| crystal | symmetry | case | theory | remark | result |
|---|---|---|---|---|---|
| surface dissociation step SiI<sub>4</sub>* + * → SiI<sub>3</sub>* + I* on Si/Ti-terminated Ti<sub>5</sub>Si<sub>3</sub>(0001) | - | - | harmonic transition-state theory on r2SCAN+rVV10//rev-vdW-DF2 | the same calculation in rev-vdW-DF2 missed its lab check on barriers; run without spin, with rev-vdW-DF2's change with spin added; the program warned about an electronic state; an earlier saddle may be higher; it probably has a faster way to split; no saddle, and the path may rise further | log₁₀ of the forward rate constant k<sub>f</sub> (s⁻¹) at 200 °C 12.1; log₁₀ of the forward rate constant k<sub>f</sub> (s⁻¹) at 300 °C 12.1; log₁₀ of the forward rate constant k<sub>f</sub> (s⁻¹) at 400 °C 12.2; log10 of the reverse rate constant in s⁻¹ at 300 °C, per site at unit coverages -20.6; log10 of the reactive sticking coefficient at 300 °C 0.0 |
| reaction Ti(N(CH3)2)2Cl2* → Ti(CH3NCH2)(N(CH3)2)Cl2* + H* on Si-terminated C49-TiSi2(021) (axes a < c < b) | - | - | harmonic transition-state theory on RPBE//rev-vdW-DF2 | the barrier may be too low, as DFT didn't follow the whole path | log10 of the reverse rate constant in s⁻¹ at 300 °C, per site at unit coverages 4.9; log10 of the reactive sticking coefficient at 300 °C -20.0 |
| SnH<sub>2</sub>(CH<sub>3</sub>)<sub>2</sub> + SiH<sub>4</sub> → SnH<sub>3</sub>(CH<sub>3</sub>) + SiH<sub>3</sub>CH<sub>3</sub> (gas-phase ligand exchange) | - | - | transition-state theory with Eckart tunneling on ωB97M-V//ωB97X-D3(BJ) | not checked against measurements | high-pressure-limit log₁₀(reaction efficiency per collision) at 100 °C -41.3; high-pressure-limit log₁₀(reaction efficiency per collision) at 200 °C -33.4; high-pressure-limit log₁₀(reaction efficiency per collision) at 300 °C -28.3; high-pressure-limit log₁₀(reaction efficiency per collision) at 400 °C -24.6 |
| interstitial O near the interface of SiO<sub>2</sub> with the polar 4H-SiC faces, (0001) and (000-1) | - | 0.7 Å into the amorphous SiO2 from interface 1, the Si face, (0001), of 4H-SiC against SiO2, bonded to 1 C + 1 Si at charge +2, bonded to 1 Si at charge -2 | DFT-HSE06 | one site in one model; one charge is only metastable; this method missed its lab check | 0/-1 trap level above the valence band edge of 4H-SiC 3.93 eV; energy of the 4H-SiC CBM above the 0/-1 transition level -0.79 eV; (0/-1) charge transition level above the VBM of amorphous SiO<sub>2</sub> 6.14 eV; energy from the 0/-1 transition level up to the amorphous SiO<sub>2</sub> CBM 1.33 eV; 0/-2 trap level above the valence band edge of 4H-SiC 3.60 eV; energy of the 4H-SiC CBM above the 0/-2 transition level -0.47 eV |
| amorphous InZnO_x (In/Zn = 1/2) | - | O atom (bonded to 4 In; 2.63 Å from the defect) at an O vacancy holding one H (charge -1; as H on metal; the missing O was bonded to 2 In and 2 Zn; nearest metals Zn at 1.9 Å, In at 2.1 Å, In at 2.3 Å, Zn at 2.7 Å and Zn at 3.2 Å) | DFT-r2SCAN | such values missed their lab check; a learned potential made the glass; it may ionize in a larger cell; metals trap two of the electrons, and in HSE06 such forms are almost never as stable as charge +1 | ¹⁷O C_Q 2.45 MHz; asymmetry η<sub>Q</sub> of the quadrupole coupling tensor 0.64 |
| aqueous conversion of [Ga(C2H8N2)3]³⁺ (octahedral, singlet, ligand bound by 6 amine N) to [Ga(C2H8N2)2(C2H9N2)(OH)]³⁺ (octahedral, singlet, ligand bound by 5 amine N, protonated at amine N) | - | balanced by liquid water; ligand, in any protonation state: ethylenediamine | LC-ωPBE-D3(BJ)/SMD//B3LYP-D4 with no outer waters | not checked against measurements | standard free energy change ΔG° at 25 °C 28.8 kJ/mol |
| SnSSe/ZrSe<sub>2</sub> heterobilayer (SnSSe on top, Se-Sn-S from the bottom) with the top layer slid 5/6 of the long cell diagonal from AbC CaB stacking | - | upper-case anion and lower-case cation sites, lettered from below, strained to a common lattice, AbC AbC located at 1/3 | r2SCAN+rVV10 | not checked against measurements | interlayer sliding energy measured from the AbC AbC registry 53.52 meV per unit cell; perpendicular distance between facing atomic planes of neighbouring layers 3.505 Å; change in electrostatic potential from the bottom vacuum to the top vacuum -237.5 mV |
| Si(111) whose top-layer Si atoms each carry one H | - | etch step Br2(g) → Br (on a further H) + Br (on a further Si), with the surface's Si-Si and Si-H parted, which frees HBr, with the surface's Si-H formed (the first reaction of Br2 near the Si-Si back bond of (*Si)2SiBr2; once the site has reacted with 1 HBr), 1.15 nm² slab cell | rev-vdW-DF2//r2SCAN+rVV10 | r2SCAN+rVV10 missed its lab check on barriers; another bond may react more easily | E(TS) − E(adsorbed state) 0.72 eV; transition-state energy relative to the separated reactants 0.30 eV; backward reaction barrier 0.40 eV; overall energy barrier (largest energy rise from any state to any later state) 0.72 eV |
| interstitial N at the Σ5 (310)[001] symmetric tilt grain boundary in bcc Mo | - | 0 K tensile test normal to the GB at fixed cross section, one N solute per 0.31 nm² of GB, bicrystal model with 52 sites, 5.2 Å smallest width and 13 Å GB spacing, elongation relative to the clean bicrystal, tension positive | DFT-r2SCAN | - | normal stress σ at a strain of 0% -2.8 GPa; normal stress σ at a strain of 3% 9.5 GPa; normal stress σ at a strain of 6% 19.0 GPa; normal stress σ at a strain of 9% 26.0 GPa; normal stress σ at a strain of 9.75% 23.8 GPa; normal stress σ at a strain of 10.5% 24.9 GPa |
| wurtzite gallium nitride | P6<sub>3</sub>mc | Mn-for-Ga substitution adjacent to a Sc-for-Ga substitution, charge -1, spin 5/2, about Cs symmetry, nucleus: Ga with 4 N at 1.91 to 1.96 Å, 3.21 Å from the atom with the most spin, mean of 4 alike | PBEsol on HSE06 geometries | - | e²qQ/h for ⁶⁹Ga -10.2 MHz; net spin within the atom's Voronoi cell 0.013 electrons |
| the reaction Rh(C2H4)2(acac)* → Rh(CH3C(O)CHC(CH2)O)(C2H4)2* + H* on Rh(111) precovered with 10.2 Si per nm² | - | 1.57 nm² cell, acac: acetylacetonate | optB88-vdW//rev-vdW-DF2 | the same calculation in rev-vdW-DF2 missed its lab check on clean surfaces' barriers; the surface itself rearranges; a bond is so stretched that an adsorbate may be little more than its pieces; an adsorbed state may be short-lived | E<sub>TS</sub> − E<sub>IS</sub>, with the adsorbed reactant as initial state 1.14 eV |
| free-standing (101) slab of tetragonal (P42/nmc) ZrO<sub>2</sub> with 6 cation layers | - | 3.6 × 3.6 × 5.2 Å indexing cell, p(1×2), bare, 2 Al_Zr with 1 V_O per 91 Å² cell, dopants in the sub-surface cation layer | one-shot HSE06 on r2SCAN+rVV10 orbitals and geometries | not checked against measurements; includes a move of the O vacancy to the surface; the k-mesh can miss a band edge | vacuum level on the side nearer the dopants minus the valence band edge energy 7.53 eV; energy from the valence band maximum to the vacuum level at the far face 8.05 eV; surface electron affinity on the side of the slab closer to the dopants 1.85 eV; E<sub>vac</sub> − E<sub>CBM</sub> at the far surface 2.38 eV; computed bandgap energy (counting any surface states) 5.7 eV |
| reaction Zr(CH3O)(MeCp)2(CH3)* → Zr(MeCp)2(CH3)* + CH3O* on Si-terminated ZrSi2(021) (axes c < a < b) | - | - | optB88-vdW//rev-vdW-DF2 | the same calculation in rev-vdW-DF2 missed its lab check; an earlier saddle may be higher; only an estimate, as no saddle converged | E<sub>TS</sub> − E<sub>IS</sub>, with the adsorbed reactant as initial state 0.89 eV; E<sub>a</sub>,app (from the gas-phase reactant) -0.61 eV |
| amorphous GaZnO_x (Ga/Zn = 1/1) | - | O atom (bonded to 1 Ga and 3 Zn; 3.26 Å from the defect) at interstitial H (charge -1; as H on metal; nearest metals Zn at 1.7 Å, Zn at 1.7 Å, Ga at 2.6 Å, Ga at 3.0 Å and Zn at 3.4 Å) | LAK on r2SCAN geometries | such values missed their lab check; a learned potential made the glass; the structure isn't a minimum in HSE06; usually not the lowest form at this charge; the sign means little, as η is near 1 | ¹⁷O C_Q 2.91 MHz |
| ZB indium phosphide | - | Ni-for-In substitution, total magnetic moment 3 μB for q = 0 and 2 μB for q = -1 | r2SCAN + one-dimensional multiphonon theory with HSE06 coupling | other routes probably dominate; such values missed their lab check badly, and real capture can be far faster | σ<sub>p</sub> (direct multiphonon, 300 K, q = -1) 3.6e-16 cm² |
| ditantalum nitride | P-31m | migration of the P interstitial, in its stable configuration P displaces N and occupies its site, at the highest-energy transition state for 3D diffusion, P coordinated by 6 Ta and 1 N, host N off its regular sites | DFT-r2SCAN | - | closest P-Ta contact 2.29 Å; closest P-N contact 2.78 Å; P distance to the closest unrelaxed Ta site (occupied sites only) 2.02 Å; off-centre distance of P from the nearest N vacancy site 2.3 Å |